NaCl-type MgO with 2 Be substituted for Mg per 16 formula units (one special quasirandom structure, (001) film biaxially strained by +1%, space group P1, pseudocubic a ≤ b) was studied in DFT-LDA (remark: the same calculation in r2SCAN+rVV10 missed its lab check; r2SCAN+rVV10 missed a lab check of how strain shifts anatase's soft mode), where its soft-mode fraction of the ionic dielectric constant along a equals 0.10.
Within GGA-PBEsol, rutile TiO2 with 4 Zn for Ti and 8 Sb for Ti in 12 formula units (lowest arrangement found, stress-free, space group P42/mnm, the ideal rutile cell's axes a ≤ b) (remark: the same calculation in r2SCAN+rVV10 missed its lab check; the gap is narrow, which makes responses unsure; undoped rutile TiO2 comes out much too soft) is found to have a soft-mode fraction of the ionic dielectric constant along a of 0.24, a fractional soft-mode contribution to ε_ion along b of 0.24 and a soft-mode fraction of the ionic dielectric constant along c of 0.86.
KNbO3 crystallized in a perovskite lattice (stress-free R3m crystal, a ≤ b ≤ c along the pseudocubic cell edges) was studied in DFT-LDA (remark: the same calculation in r2SCAN+rVV10 missed its lab check; the cell is polar, so this may be a frozen ferroelectric's response; one mode may be slightly unstable), where its soft-mode fraction of the ionic dielectric constant along a equals 0.74 and its fractional soft-mode contribution to ε_ion along b equals 0.74.